Computed values

1. MgLa3In12 (P4/mmm), Ba substituting for La (site 1 of 2), 1 in 6: PET-OMat-S (machine-learned potential) ΔE_sub 1.05 eV
2. Sn3PtS8 (P2/m), sheet, 1 layer: rev-vdW-DF2 cleavage energy 0.30 J m⁻²
3. In3Al2P3Sb2 (Cm): vdW-DF2 (remark: doubtful) harmonic mean of the directional hole effective masses 0.107 mₑ
4. VCr2AlB4 (Pmmm), neutral N interstitial, 32-atom cell, from the pure elements: HSE (remark: doubtful: it includes the strain energy of another functional's geometry) ΔEf 0.34 eV
5. ErTiGe, slab model of the (001) surface, ≈8 Å thick, Er → Y substitution at the outermost Er sites: r²SCAN density of states within about 0.2 eV of the Fermi energy 0.650 states/eV per atom
6. MgCd4Se5, slab model of the (010) surface, film thickness ~9 Å, {110}-oriented with respect to the parent cubic axes: HSE calculated VBM–CBM gap 2.55 eV
7. KMg4Bi3 (R-3m): r²SCAN E_f -0.45 eV atom⁻¹
8. BaAg2GeS4 (I222), (001) face, 15.9-Å-thick slab: HSE electron affinity 3.46 eV
9. Ta2VCo3 (P63/mmc): GAM E_f -0.13 eV atom⁻¹
10. Au4AgGa (P2/m): DFT-LDA density of states within about 0.4 eV of the Fermi energy 0.298 states/eV per atom
11. K2IrF6 (P-3m1), neutral F vacancy, 27-atom cell: GGA-PBEsol density of states within about 0.4 eV of the Fermi energy 0.573 states/eV per atom, spin polarization near the Fermi level -42.25 %, total magnetization of the cell 2 μ_B, maximum spin magnetic moment on a single atom 0.445 μ_B
12. BaCeN2 (P63/mmc), neutral vacant cerium site, 32-atom host supercell: GGA-PBEsol (remark: doubtful: the moment doesn't fit the electron count, so bands are partly filled on this k-mesh) total magnetization of the cell 3.777 μ_B, maximum spin magnetic moment on a single atom 0.385 μ_B
13. SrCaS2O8 (P-3m1), chlorine atom occupying an oxygen lattice site (1-fold site), 1 out of 24: AM05 (remark: doubtful: it includes the strain energy of another functional's geometry) ΔE_sub 2.83 eV
14. ZrPd2Cu (I4/mmm): BEEF-vdW (remark: doubtful: it includes the strain energy of another functional's geometry) E_f -0.57 eV atom⁻¹
15. AuO (C2/c): MACE-MPA-0 (machine-learned potential) mean atomic volume 16.8 Å³ per atom
16. ScZr3Ru4 (R-3m), (10-10) face, 3.9-Å-thick slab: vdW-DF-C09 WF 3.15 eV
17. LiCa4B3N6 (Im-3m), neutral B vacancy, 28-atom cell: r²SCAN mean radial shift ⟨Δr⟩ of the defect's first neighbours (negative if inward) -0.627 Å, maximum host-atom displacement 0.627 Å
18. Pt8Cu (I4/mmm), neutral Pt vacancy (next to 2 Cu and 10 Pt), 27-atom cell: GGA-PBEsol density of states within about 0.4 eV of the Fermi energy 1.299 states/eV per atom
19. Cs2BaZn2S4 (C2/m): B1WC calculated VBM–CBM gap 3.14 eV
20. TiV2Ir (F-43m), (110) face, 4.3-Å-thick slab: r²SCAN calculated VBM–CBM gap 0.00 eV
21. monoclinic Cu2SiS3, vanadium atom occupying a silicon lattice site, 1 out of 6: DFT-LDA (remark: doubtful: it includes the strain energy of another functional's geometry) ΔE_sub -0.12 eV
22. SrIrCoSi2 (I-4m2), (100) face, 6.0-Å-thick slab: PBEsol+DMFT largest screened d-shell local moment in the paramagnetic phase 0.368 μ_B, largest instantaneous d-electron local moment 1.417 μ_B, quasi-particle mass in units of the bare band mass 1.284
23. hexagonal Cs2NaGaF6: r²SCAN a-axis length 6.227 Å, c lattice constant 30.17 Å [experimental value: a = 6.22, c = 30.19 Å (12L elpasolite, Cs2NaCrF6 type)]
24. V2Co3NiSi6 (R3m), neutral vacant cobalt site (site 3 of 3), 36-atom host supercell: r²SCAN density of states within about 0.4 eV of the Fermi energy 0.418 states/eV per atom